| formula | symmetry | case | method | remark | result |
|---|---|---|---|---|---|
| Ge<sub>2</sub>Si<sub>5</sub>C | Cm, monoclinic | boron substitutional on silicon (site 4 of 5), 1 in 30 | PBEsol | - | substitution energy 1.53 eV |
| Co2Ni | - | (001) film, about 10 Å thick ({100} on the underlying cubic axes), with Fe for the outermost Co | r2SCAN | doubtful | spin polarisation near the Fermi level -70.82 % |
| Nb<sub>8</sub>Mn<sub>3</sub>Fe<sub>5</sub> | Pm-3m, cubic | - | r2SCAN | - | density 8.541 g/cm³; mean distance to the nearest neighbour 2.653 Å; lattice constant a 6.134 Å; mean distance from Mn to its 8 nearest neighbours 2.654 Å; mean distance from Fe to its 8 nearest neighbours 2.657 Å |
| Mn<sub>2</sub>ZrWO<sub>8</sub> | Cmmm, orthorhombic | - | PBEsol | not the ground state | volume 11.3 Å³/atom |
| Cd<sub>3</sub>HgZnS<sub>5</sub> | R3m, rhombohedral | - | SOGGA | - | electron effective mass 0.08 m_e |
| Sr<sub>2</sub>PdCu<sub>3</sub>Sn<sub>4</sub> | C222, orthorhombic | zirconium substitutional on strontium, 1 in 6 | r2SCAN | - | lattice constant a 6.378 Å; lattice constant b 6.377 Å; lattice constant c 10.78 Å; mean distance from the doped site to its 18 nearest neighbours 3.513 Å; change in volume per atom -2.351 % |
| InGa<sub>3</sub>AlP<sub>5</sub> | Imm2, orthorhombic | (1 0 0) face, 7.8 Å film | r2SCAN | - | ionization potential 5.53 eV |
| rhombohedral BaBiO<sub>3</sub> | - | yttrium substitutional on barium, 1 in 6 | PBEsol | - | substitution energy -1.55 eV |
| Sr<sub>2</sub>IrGa<sub>2</sub> | C2/m, monoclinic | (0 1 0) face, 4.3 Å film | HISS | - | work function 2.07 eV |
| MnRhAs | P6<sub>3</sub>mc, hexagonal | - | PET-OMat-S (machine-learned potential) | without LO-TO splitting | highest zone-center phonon 236 cm-1 |
| HfSnS<sub>3</sub>Te | P3m1, trigonal | phosphorus substitutional on sulfur (site 1 of 3), 1 in 12 | SCAN+rVV10 | doubtful: it includes the strain energy of another functional's geometry | substitution energy 2.37 eV |
| MoCu<sub>3</sub>Se<sub>4</sub> | P-43m, cubic | - | r2SCAN | - | density of states within about 0.4 eV of the Fermi level 0.723 states/eV per atom |
| Co<sub>6</sub>NiPd | Pmm2, orthorhombic | - | RPA@PBEsol | doubtful: it includes the strain energy of another functional's geometry | energy of mixing from Co3Ni and Co3Pd in the P-6m2 structure -11.71 meV/atom |
| ZrTi<sub>2</sub>Re<sub>8</sub>Al | P3m1, trigonal | - | MACE-MPA-0 (machine-learned potential) | - | formation energy -0.19 eV/atom |
| Ti<sub>3</sub>Pd<sub>4</sub>Al | Pmma, orthorhombic | - | HSE03 | - | density of states within about 0.4 eV of the Fermi level 0.562 states/eV per atom; spin polarisation near the Fermi level 27.80 %; largest spin moment on one atom 1.002 μB |
| SrNi2Ge | R-3m | (11-20) surface, 8.2 Å film | r2SCAN | - | surface energy 1.24 J/m2 |
| BaLaS<sub>2</sub>F | P4/nmm, tetragonal | - | r²SCAN+SOC | - | hole mass (harmonic mean over directions) 1.520 m_e |
| Ti<sub>3</sub>Zn | Pm-3m, cubic | - | PBEsol+DMFT | - | calculated band gap 0.00 eV |
| V<sub>2</sub>W | I4/mmm, tetragonal | neutral vanadium vacancy defect, 27-atom cell, V-rich | LDA | doubtful: it includes the strain energy of another functional's geometry | formation energy 3.69 eV |
| MnPdO4 | C2/m | sheet, 1 layer | r2SCAN | not the ground state | electron affinity 6.57 eV |
| Ta<sub>8</sub>CaPd<sub>7</sub> | Cm, monoclinic | close pair | HSE06 | doubtful: it includes the strain energy of another functional's geometry | interaction energy of the pair (negative for attraction) -0.441 eV |
| Cs<sub>2</sub>Na<sub>2</sub>Mg<sub>3</sub>CdSb<sub>4</sub> | Cm, monoclinic | - | SevenNet-0 (machine-learned potential) | - | bulk modulus 17 GPa |
| Pb<sub>3</sub>SeTe<sub>2</sub> | P4/nmm, tetragonal | (1 1 0) face, 9.6 Å film | HSE06 | doubtful: the k-mesh, or the interpolation on it, may be too coarse | surface energy 0.13 J/m2 |
| AlGaGe<sub>2</sub>Se<sub>2</sub> | P2/m, monoclinic | - | r²SCAN+D3(BJ) | - | density 4.589 g/cm³; mean distance to the nearest neighbour 2.426 Å; lattice constant a 6.683 Å; lattice constant b 3.864 Å; lattice constant c 11.43 Å; β of the conventional cell 101.2 ° |
| TaNbC2 | P-6m2 | neutral C interstitial, 32-atom cell, from the pure elements | PBEsol | doubtful | formation energy 3.01 eV |
| CrRu5 | Cm | neutral Ru vacancy (site 2 of 5), 36-atom cell, Cr-rich | SCAN+rVV10 | doubtful: it includes the strain energy of another functional's geometry | formation energy 3.00 eV |
| Ni<sub>2</sub>Pt<sub>2</sub>Al<sub>5</sub>Si<sub>3</sub> | Fmm2, orthorhombic | - | LDA | doubtful: it includes the strain energy of another functional's geometry | energy of mixing from NiPtAl4 and NiPtSi4 in the P4/mmm structure -82.53 meV/atom |
| ZnHgGe<sub>2</sub>P<sub>3</sub>As | P1, triclinic | - | SevenNet-l3i5+D3(BJ) (machine-learned potential) | - | shear modulus (Hill average) 24.27 GPa; Young's modulus (Hill average) 65.58 GPa; highest zone-centre vibration of the computed cell 346.5 cm⁻¹; energy of mixing from Hg2Ge2P3As and Zn2Ge2P3As in the C2 structure 6.461 meV/atom; Poisson's ratio (Hill average) 0.351; longitudinal speed of sound in a polycrystal 4.379 km/s |
| TaMoN<sub>2</sub> | P-3m1, trigonal | - | PBEsol | - | lattice constant a 2.867 Å; lattice constant c 5.741 Å; density 12.39 g/cm³; mean distance to the nearest neighbour 2.186 Å; shortest distance between two atoms 2.181 Å |
| La<sub>5</sub>CuBi<sub>3</sub> | P6<sub>3</sub>/mcm, hexagonal | calcium substitutional on lanthanum (8-fold site), 1 in 20 | PBEsol | - | lattice constant a 9.678 Å; lattice constant c 6.638 Å; mean distance from the doped site to its 8 nearest neighbours 3.401 Å; change in volume per atom -0.062 % |
| BaLaAl<sub>2</sub>Ge<sub>2</sub> | P-3m1, trigonal | - | r²SCAN+SOC | doubtful: it includes the strain energy of another functional's geometry | formation energy -0.67 eV/atom |
| half-Heusler CePtBi | - | (1 1 0) face, 9.6 Å film | LDA | doubtful | work function 3.52 eV |